Calculated properties

| Compound | Symmetry | System | Method | Remark | Result |
|---|---|---|---|---|---|
| O diffusion into the Al/Ir-terminated IrAl(110) surface | - | the most weakly bound atom of an adsorbed layer of 5.9 O atoms/nm² (3 per cell), with the others left on the surface, from its most stable site up to 2.15 Å deep to that 2.15 to 4.3 Å deep | RPBE on rescaled rev-vdW-DF2 geometries | not checked against measurements; metastable, as a structure with another adatom moved lies lower; the saddle leads to a state with another adatom moved; not the effective barrier, as the route passes a lower minimum that would trap the atom | energy of the saddle point relative to the starting site, without zero-point energy 1.66 eV |
| amorphous In-Ga-Zn oxide (In:Ga:Zn = 1:4:1) | - | O atom (bonded to 2 In and 1 Ga; 3.60 Å from the defect) at interstitial H (charge -1; as a hydroxyl; nearest metals In at 2.4 Å, Ga at 2.5 Å, Ga at 2.7 Å, In at 2.8 Å and In at 2.8 Å) | r²SCAN | not checked against measurements; a learned potential made the glass; metals trap two of the electrons, and in HSE06 such forms are almost never as stable as charge +1; includes a lasting rearrangement of the glass; without the cell's charged background, about 0.2 eV higher per unit of positive charge; with the core hole its sign may differ | initial-state contribution to the O 1s binding energy shift from the average over O atoms in the defect-free film 0.32 eV; initial-state O 1s core-level binding energy shift relative to the same atom in the defect-free structure -0.08 eV |
| α-cristobalite SiO2(101) with 4.9 single silanols per nm² | - | gain peak (mostly the C-C stretch of CH3 bonded to C) in the infrared difference spectrum (after less before, reacting groups only, field normal to the surface, 20 cm-1 line width) of the step O-HfCl3* + tBuOH → O-HfCl2(OtBu)* + HCl (earlier: HfCl4 binds at O-H and loses Cl as HCl), 1.6 nm² cell | r2SCAN+rVV10 | not checked against measurements; the product may have lower forms | per-cell gain in infrared absorption intensity, given as that of one equally tall line 8.7 km/mol |
| interstitial Mn impurity in hydrogenated silicon carbonitride dielectric (amorphous SiCN:H, [H] = 39 at.%) | - | charge +3, Fermi level at mid-gap, mean over cells' lowest sites | PBEsol on r2SCAN geometries | not checked against measurements; the glass is a bond-switching model; charge or spin leaves the guest in some cells; the glass settled further in some cells; this method may prefer other sites | dissolution energy relative to bulk Mn 6.40 eV; E_sol (ref. free Mn atom) 1.85 eV |
| short-circuited Rh(001)/KNbO3(001)/Rh(001) capacitor with a tetragonal P4mm film | - | 16 cation planes thick, ending in NbO2 below and KO above, fcc Rh strained to fit the film, abrupt single-domain model, polarized toward the top interface, reached by spontaneous reversal from the opposite polarity | TASK on r2SCAN+rVV10 geometries | the same calculation in HSE06 missed its lab check; a band edge is near the Fermi level in r2SCAN+rVV10, so carriers may spill into the film | n-type SBH (polarization away from the interface) 0.37 eV; electron Schottky barrier height with polarization pointing toward the interface 0.22 eV; depth of the valence-band maximum below the electrode Fermi level (P away from the interface) 2.07 eV; hole Schottky barrier height with polarization pointing toward the interface 2.22 eV |
| gas-phase reaction Rh(CH2CHCH2)(CO)2 + PH3 → Rh(PH2)(CO)2 + CH3CHCH2 | - | - | ωB97X-D3(BJ) | - | length of the reacting Rh–C bond in the first reactant 2.17 Å; Mayer bond order of the reacting Rh-C bond in the first reactant 1.51; atomic charge of Rh in the first reactant from Hirshfeld population analysis 0.16 e; H–P bond length (reacting bond, second reactant) 1.42 Å; Mayer's bond order for the reacting hydrogen-phosphorus bond in the second-listed reactant 0.98 |
| monoclinic HfO2(010) between TiN(001) electrodes with 7.5 more O per nm² | - | added C atom (bonded to 1 O at 1.36 Å, 1 N at 1.42 Å and 2 Ti at 2.08 to 2.17 Å; 1.0 Å outside the electrode's outer plane) at C on O's site (1.0 Å outside the electrode's outer plane) in a stack | r2SCAN ΔSCF | atoms' shifts narrowly missed their lab check; one small model of the interface; includes a wider rearrangement of the stack; atoms move off their sites; the oxide's binding energies are probably too high | C 1s core-electron binding energy (CEBE) from the Fermi level, with one-line calibration to experiment 284.83 eV |
| uncharged aqueous species [Hf(C6H10NO4)(OH)(H2O)2] | - | capped trigonal prismatic, singlet, ligand bound by 2 alcohol O, 1 amine N and 1 carboxyl O; ligand, in any protonation state: bicinate | B3LYP-D4/C-PCM with 12 explicit outer waters | - | mean bond length from Hf to the ligand's alcohol O 2.080 Å; mean length of the Hf–O bonds to the ligand's carboxyl donors 2.175 Å; average bond distance between Hf and the amine N of the ligand 2.501 Å; Hf–O(H) bond length (avg.) 2.101 Å; mean bond length ⟨Hf–O_w⟩ 2.226 Å; number of hydrogen bonds donated to outer-sphere water molecules 5 |
| layer of (001)-oriented m-HfO2 with an amorphous SiO2 underlayer | - | Si atom (bonded to 5 O at 1.66 to 1.80 Å; 2.6 Å from the defect's centre; 0.5 Å into the amorphous SiO2 from the interface) at an O vacancy (charge +2; 2.0 Å into the amorphous SiO2 from the interface) in a stack | HSE06 ΔSCF | atoms' shifts narrowly missed their lab check; one small model of the interface; atoms move off their sites; the frozen core made Si's shifts 12% too large in test molecules | Si 2p chemical shift relative to the same atom in the absence of the defect 0.63 eV |
| an O vacancy near the interface of amorphous Al2O3 on bixbyite In2O3(001) | - | 0.1 Å into the bixbyite In2O3 from interface 2, at a site bonded to 1 Al + 2 In | HSE06 | one site in one model | spin-only total magnetic moment of the supercell, charge state 0 0.00 Bohr magnetons; shortest In···In separation across the vacancy, charge state 0 2.77 Å |
| interstitial F in amorphous In-Ga-Zn-O with an In:Ga:Zn atomic ratio of 1:3:2 | - | at a site where it rests at charge -1 as a fluoride ion, with F bonded to Zn at 1.95 Å, Ga at 1.98 Å, Fermi level at the conduction band minimum, against ½F2 | HISS | a learned potential made the glass; not checked against measurements; one site in one model | E_form, charge state -1 -4.20 eV |
| 4H-SiC | - | Mg_{Si}–Ti_{Si} center, 4H polytype, charge 0, spin 1, on the quasi-cubic site of Si and the quasi-cubic site of Si, about C1 symmetry, nucleus: C with 3 Si at 1.84 to 1.87 Å and 1 Mg at 2.14 Å, 3.5 Å from the atom with the most spin | r2SCAN on HSE06 geometries | the ground state is unsure; in a test radical the isotropic part was over 25% off the all-electron value | carbon-13 contact hyperfine coupling 29.4 MHz; axial component b of the carbon-13 hyperfine tensor (A∥ = a + 2b) 20.0 MHz |
| gas-phase abstraction step Cu(iPr-AMD) + O → Cu(CH3CH(CH3)NC(CH3)NC(CH3)CH3) + OH | - | iPr-amd: N,N'-diisopropylacetamidinate | r2SCAN-D4//ωB97X-D3(BJ) | the same calculation in ωB97M-V missed its lab check on transition metals' reaction enthalpies | enthalpy of reaction at 298 K -143.3 kJ/mol |
| luzonite Ga3AlAs4 | - | Zn_{Ga} center, an ordered alloy | DD-RSH-CAM + a hydrogenic model with r2SCAN's band mass | this method missed its lab check | trap level E_t − E_v (0/−) 0.04 eV; trap depth E_c − E_t (0/−) 1.85 eV |
| TiSi2 | Cmcm | diffusion of interstitial Sb, axes a < c < b | r²SCAN | - | magnetic moment of Sb in the lowest-energy state 0 Bohr magnetons; ΔV_rel (ground state) 30.8 Å³; d_min(Sb-Si) in the lowest-energy configuration 2.60 Å; d_min(Sb-Ti) in the lowest-energy configuration 2.67 Å |
| BN | F-43m | Be_{B}–Mg_{B} center, charge -1, spin 1/2, about Cs symmetry, nucleus: N with 3 B at 1.50 to 1.52 Å and 1 Mg at 1.85 Å, 2.96 Å from the atom with the most spin | r2SCAN on HSE06 geometries | in a test radical the isotropic part was over 25% off the all-electron value | isotropic part of the nitrogen-14 hyperfine tensor 2.44 MHz; ¹⁴N anisotropic hyperfine constant b (A∥ = a + 2b) 2.43 MHz |